Simulation summary

Ge1 O4 Sr1 Zn1 (I-4, tetragonal) by HSE06 -> net magnetic moment 0.0 μB/atom
Ag2 Ba1 Pb1 (Pmmn, orthorhombic) by r²SCAN -> net magnetic moment 0.0 μB/atom
Al1 Mg1 (Pm-3m, cubic) by r²SCAN -> net magnetic moment 0.0 μB/atom
Ca1 O4 Rh2 (Pnma, orthorhombic) by r²SCAN -> net magnetic moment 0.0 μB/atom
Be1 Cs1 H3 (Immm, orthorhombic) by r2SCAN+rVV10 -> net magnetic moment 0.0 μB/atom
Na2PtBr4 (I4/m) by rev-vdW-DF2 -> net magnetic moment 0.0 μB/atom
As1 Bi2 (P-3m1, trigonal) by vdW-DF3-opt2 -> net magnetic moment 0.0 μB/atom
Ta3O7F (P2/m) by r2SCAN+rVV10 -> net magnetic moment 0.0 μB/atom
Se1 Tl1 (R-3m, rhombohedral) by r2SCAN+rVV10 -> net magnetic moment 0.0 μB/atom
Bi1 F6 K1 (R-3, rhombohedral) by r²SCAN -> net magnetic moment 0.0 μB/atom
Th2Ag (I4/mmm) by r²SCAN -> net magnetic moment 0.0 μB/atom
HfTiH3 (R3m) by r²SCAN -> net magnetic moment 0.0 μB/atom